DFT results

* C (space group Fd-3m), Se on C's site, in its lowest form at each charge: DD-r²SCAN E(+1/+2) - E_VBM 3.02 eV, d(E_T − E_V)/dp, +2/+1 level 4 meV/GPa, d[E_C − ε(+2/+1)]/dP 1 meV/GPa
* vacancy of Zr in free-standing monolayer ZrNCl (β): rev-vdW-DF2 (remark: such values missed their lab check) E(-1/0) - E_VBM 1.25 eV, E_CBM - E(-1/0) 0.66 eV, (0/-1) transition level referenced to vacuum -5.63 eV, E(-2/-1) - E_VBM 1.78 eV, E_CBM - E(-2/-1) 0.13 eV, (-1/-2) transition level referenced to vacuum -5.10 eV
* c-Si, H_i–Ge_Si, total spin moment of 0 μB in the +1 charge state and 1 μB in the 0 charge state: HISS (remark: one charge is never the lowest (negative U); this method missed its lab check) E(0/+1) - E_VBM 1.22 eV, E_CBM - E(0/+1) 0.20 eV
* alpha-Al2O3 (space group R-3c), point defect W_i: G0W0 from r²SCAN + r²SCAN relaxation energies (remark: a lower state may be missing; spin-orbit coupling matters here, and is left out; less sure for a partly filled d or f shell; an unsure finite-size correction; the host's gap may be too narrow; the guest may have taken a host atom's site; not converged with the cell's size; not checked against measurements) E(+5/+6) - E_VBM 1.82 eV
* cubic BAs (space group F-43m), Si on B's site: HSE06 + a hydrogenic model with r²SCAN's band mass (remark: this method missed its lab check) E(0/+1) - E_VBM 1.78 eV, E_CBM - E(0/+1) 0.05 eV
* hafnon (HfSiO4), point defect P_Si, total spin moment of 0 μB in the -1 charge state and 1 μB in the -2 charge state: HSE06 hybrid DFT (remark: it has rearranged away from the named sites; one charge is never the lowest (negative U); the host itself traps this carrier about as well) E(-2/-1) - E_VBM 7.19 eV, E_CBM - E(-2/-1) 0.05 eV
* beta-Si3N4 (space group P6_3/m), vanadium replacing silicon, total spin moment of 0 μB in the +1 charge state and 1 μB in the 0 charge state: HISS (remark: this method missed its lab check) E(0/+1) - E_VBM 1.15 eV, E_CBM - E(0/+1) 5.48 eV
* Zn2SnO4 (space group P4122), Y on Zn's site, on the 4c site with 4 O neighbours at a mean 1.99 Å: DD-RSH-CAM + a hydrogenic model with r²SCAN's band mass (remark: the host's gap may be too wide; this method missed its lab check) E(0/+1) - E_VBM 4.75 eV, E_CBM - E(0/+1) 0.03 eV
* YAl3N4 (space group Cm), point defect H_i, alloy with an ordered atomic arrangement: r²SCAN with HSE06 band edges (remark: a lower state may be missing; the host's gap may be too narrow) E(-1/+1) - E_VBM 2.98 eV, E_CBM - E(-1/+1) 0.73 eV
* cubic Y2O3 (space group Ia-3), H_i–Al_Y, lowest-energy configuration for each charge state: HSE06 hybrid DFT (remark: the pair may not be bound; not checked against measurements) E(-1/+1) - E_VBM 3.81 eV, d(E_T − E_V)/dp, +1/-1 level -13 meV/GPa, d[E_C − ε(+1/-1)]/dP 42 meV/GPa
* anatase TiO2 (space group I4_1/amd), point defect Gd_Ti: DD-RSH-CAM (remark: this method missed its lab check; 4f levels left out) E(-1/0) - E_VBM 1.82 eV, E_CBM - E(-1/0) 2.84 eV
* free-standing 1T-SnS2 ML with O2 in place of one S atom: r²SCAN+rVV10 + spin-orbit coupling (remark: such values missed their lab check) E(0/+2) - E_VBM 0.11 eV, E_CBM - E(0/+2) 1.85 eV, (+2/0) transition level referenced to vacuum -7.00 eV